First-principles data

CaIrPtSi2 (P4/nmm), neutral Pt-on-Ir antisite, 30-atom cell
functional: r²SCAN
density of electronic states g(E) within roughly 0.4 eV on either side of the Fermi level: 0.330 states/eV per atom

CaCo2B2N (I4/mmm)
functional: HSE06
remark: doubtful: the cell isn't fully relaxed
density of electronic states g(E) within roughly 0.4 eV on either side of the Fermi level: 0.249 states/eV per atom
spin polarisation near the Fermi level: -28.95 %
largest on-site spin moment: 1.924 Bohr magnetons